| Compound | Space group | System | Theory | Remark | Result |
|---|---|---|---|---|---|
| SrAg2PbGe | Imm2 | - | PBEsol | - | bulk modulus 58 GPa |
| RbHI₂ | I4/mcm, No. 140 | lattice parameters set to CsHI₂ values | r2SCAN | - | ⟨dNN⟩ 2.437 angstrom; average of the 8 shortest interatomic distances from the Rb site 3.979 angstrom |
| ScAl₂Si | I4̄m2, No. 119 | - | HSE06 | - | calculated E_gap 0.0 eV |
| Rb₂BiSbO₄ | C2, No. 5 | +1.5% strain applied along the [100] axis | r²SCAN+SOC | - | average volume per atom 21 Å^3/atom |
| Ti₅Ru | P4/mmm, No. 123 | - | r2SCAN | without LO-TO splitting | highest-frequency Γ mode without LO–TO splitting 310 cm⁻¹ |
| Sc₃In₂GaN₆ | P3m1, No. 156 | sheared by +3.38% between the [11̄00] and [0001] axes | GW (G0W0 from HSE06) | - | calculated direct band gap 2.478 eV |
| Hg6S2TeSe3 | P1 | - | PBEsol | - | G_VRH 14.45 GPa; Hill-averaged Young's modulus 39.66 GPa; highest phonon frequency at q = 0 for the cell used in the calculation 256.0 cm⁻¹; formation energy referenced to the Cc phases of Hg₃SSe₂ and Hg₃STe₂ 3.339 meV per atom; Poisson's ratio from the Hill-averaged bulk and shear moduli 0.373; polycrystalline longitudinal sound velocity 2.997 km s⁻¹ |
| CaRuCdH₆ | Cm, No. 8 | - | DD-PBE0 | - | calculated direct band gap 4.232 eV |
| LaTi₂Si₂N | I4/mmm, No. 139 | - | LDA | - | average volume per atom 17 Å^3/atom |
| InAl₃AsSb₃ | Cm, No. 8 | at p = 2 GPa | PET-OMat-S (machine-learned potential) | without LO-TO splitting | highest-frequency Γ mode without LO–TO splitting 352 cm⁻¹ |
| IrRu | Pmma, No. 51 | - | OFR2 | - | calculated E_gap 0.0 eV |
| Ni₆Ge₂Si | P6̄2m, No. 189 | +2% (0001) biaxial strain | PBEsol | - | ab-plane electron-phonon resistivity at 300 K 15.56 μΩ cm; ρph(300 K) along c 11.15 μΩ cm; total EPC strength λ 0.201; electronic mean free path at T = 300 K 12.28 nm |
| L12-ordered Fe₃Pt | - | -2.4% (110) biaxial strain | r2SCAN | without LO-TO splitting | highest-frequency Γ mode without LO–TO splitting 292 cm⁻¹ |
| YHf₂B₆ | P6/mmm, No. 191 | - | PBEsol | without LO-TO splitting | highest-frequency Γ mode without LO–TO splitting 813 cm⁻¹ |
| Cd₂Sc₃InO₈ | R3̄m, No. 166 | -2.4% (0001) biaxial strain | revM11 | - | calculated E_gap 9.7 eV |
| RuNi₃Si₈ | Pm3̄m, No. 221 | +2.4% equibiaxial strain in (001), other strain components zero | GFN1-xTB (tight binding) | - | energy relative to the unstrained structure 11.74 meV per atom; average in-plane stress (tensile positive) 4.612 GPa |